formula, symmetry, method, remark, formation energy [eV/atom]
Zr2Sn3SSe9, #156, r²SCAN+rVV10, -, -0.90
CdHfSi2O7, C2, optB86b-vdW, doubtful: it includes the strain energy of another functional's geometry, -2.89
HfCr4Zn3, P4/mmm, DFT-PBEsol, not the ground state, 0.39
GaBP2, #115, DFT-PBEsol, -, -0.20
ordered MgSn0.5Ge0.5O3, #12, DFT-r2SCAN, -, -2.22
InGaCdO4, R3m, DFT-HSE06, doubtful: it includes the strain energy of another functional's geometry, -1.55
GeSe3, #11, vdW-DF2, -, -0.10
Mg3Zn3Se5Te, #12, DFT-r2SCAN, -, -0.91
La2RuAlO6, R-3, DFT-PBEsol, -, -2.82
Ga3PdBa2, #69, DFT-r2SCAN, -, -0.58
Ba4SbTe2I, I4/mmm, DFT (LDA), -, -1.68
ZnAuPt2Ba4, #187, DFT-PBEsol, -, -0.55
PtRbO6I, #149, DFT-PBEsol, -, -0.86
SnMg2S2Te, #156, DFT-r2SCAN, -, -1.00
Ni4PtCo2Fe, #47, DFT-HSE06, -, -0.27
MgCoIrSn, F-43m, optB88-vdW, -, -0.16